am-SiO2 with a surface OH concentration of 4.1 per nm², surface O atom (bonded to Si, and to Mg of the adsorbate; accepting an H bond from O; 0.2 Å below the adsorbate-free surface's top heavy atom) beside the adsorbed product of the step O-H* + O-Mg(C5H5)* → (O)2Mg* + CpH (earlier: MgCp2 binds at O-H and loses Cp as CpH), at a coverage of 0.69/nm²
functional: HSE06 ΔSCF on r2SCAN+rVV10 geometries
remark: its lab check passed, but had no case like this; one small patch, and a learned potential made the glass; the surface is metastable, as it has a lower form; the product may have lower forms
O 1s binding energy (referenced to the vacuum level of the adsorbate-free surface, calibrated to one measured line): 536.60 eV
ΔEB(O 1s) relative to the substrate line: -1.57 eV